Computed values

[rev-vdW-DF2] As2SO2 (C2): atomic volume = 19.1 A^3/atom
[hybrid DFT (HSE06)] IrBa3O6 (C2/m): atomic volume = 16.7 A^3/atom
[OFR2] C8H10 (P21/c), P = 1 GPa (remark: doubtful): directionally averaged hole effective mass (harmonic mean) = 5.190 mₑ
[PET-OMat-S (machine-learned potential)] NiRuTaSi3 (R3m): enthalpy of formation = -0.35 eV per atom
[DFT (r2SCAN)] Ga4In3P3Sb4 (R3m), +1.5% [0001] uniaxial strain: average lateral strain = -0.321 %
[HSE06+D3] C5FeO5 (C2/c), P = 6 GPa (remark: doubtful: two programs disagree under rVV10): conduction-band effective mass = 2.90 mₑ
[DFT (LDA)] NiAs-type titanium monoantimonide (remark: without LO-TO splitting): ω_max(Γ) = 251 1/cm
[DFT (PBEsol)] Cr2Ir3 (I4/mmm): crystal density = 17.39 g cm⁻³, ⟨dNN⟩ = 2.569 Å, unit-cell edge length a = 2.662 Å, cell parameter along the c axis = 18.35 Å, Ir-site bond length averaged over the 12 nearest neighbours = 2.659 Å